DFT results

Formula, Space group, System, Functional, Remark, Result
LaPPd, P63/mmc, electrons in the conduction band, r²SCAN+SOC, "The undoped crystal's own electrons and holes change the coefficient by 10 μV/K or more up to 10²¹ per cm³ at 300 K, up to 10²¹ at 600 K and up to 10²¹ at 900 K, and the second set's often at heavier doping and lower temperature too. Those values hang on the overlap, and on giving electrons and holes the same relaxation time. r2SCAN can close a real gap. HSE06 gives these bands no gap", Seebeck coefficient at 600 K (doping 1e+18 per cm³) -6 μV/K; Seebeck coefficient at 600 K (doping 1e+20 per cm³) -8 μV/K
Co2Nb4PdSe12, C2/m, electrons in the conduction band, r²SCAN+SOC, "The undoped crystal's own electrons and holes change the coefficient by 10 μV/K or more up to 10²⁰ per cm³ at 300 K, up to 10²⁰ at 600 K and up to 10²⁰ at 900 K, and the second set's often at heavier doping and lower temperature too. Those values hang on the overlap, and on giving electrons and holes the same relaxation time. r2SCAN can close a real gap", Seebeck coefficient at 600 K (doping 1e+18 per cm³) -18 μV/K; Seebeck coefficient at 600 K (doping 1e+19 per cm³) -18 μV/K; Seebeck coefficient at 600 K (doping 1e+20 per cm³) -20 μV/K
51R-SiC, R3m, holes, HSE06+SOC, -, Seebeck coefficient at 600 K (doping 1e+18 per cm³) 687 μV/K; Seebeck coefficient at 600 K (doping 1e+19 per cm³) 489 μV/K; Seebeck coefficient at 600 K (doping 1e+20 per cm³) 293 μV/K
C14 Al2Hf, -, hole carriers, r²SCAN+SOC, "The undoped crystal's own electrons and holes change the coefficient by 10 μV/K or more up to 10²¹ per cm³ at 300 K, up to 10²¹ at 600 K and up to 10²¹ at 900 K, and the second set's often at heavier doping and lower temperature too. Those values, of which some even have their sign reversed, hang on the overlap, and on giving electrons and holes the same relaxation time. HSE06 gives these bands no gap", Seebeck coefficient at 600 K (doping 1e+19 per cm³) -5 μV/K
SrGeO4H2, I-42d, holes, HSE06+SOC, "The holes are so heavy that they may hop rather than move in bands, which the calculation assumes", Seebeck coefficient at 600 K (doping 1e+18 per cm³) 856 μV/K; Seebeck coefficient at 600 K (doping 1e+19 per cm³) 658 μV/K; Seebeck coefficient at 600 K (doping 1e+20 per cm³) 460 μV/K; Seebeck coefficient at 600 K (doping 1e+21 per cm³) 262 μV/K
ZrCuSiAs, P4/nmm, electrons, HSE06+SOC, -, Seebeck coefficient at 600 K (doping 1e+20 per cm³) -11 μV/K
naldrettite (Pd2Sb), -, hole carriers, HSE06+SOC, -, Seebeck coefficient at 600 K (doping 1e+18 per cm³) -1 μV/K; Seebeck coefficient at 600 K (doping 1e+19 per cm³) -1 μV/K; Seebeck coefficient at 600 K (doping 1e+20 per cm³) -1 μV/K; Seebeck coefficient at 600 K (doping 1e+21 per cm³) 4 μV/K
strontium dioxide (SrO2), C2/c, hole carriers, HSE06+SOC, -, Seebeck coefficient at 600 K (doping 1e+18 per cm³) 861 μV/K; Seebeck coefficient at 600 K (doping 1e+19 per cm³) 663 μV/K; Seebeck coefficient at 600 K (doping 1e+20 per cm³) 465 μV/K; Seebeck coefficient at 600 K (doping 1e+21 per cm³) 270 μV/K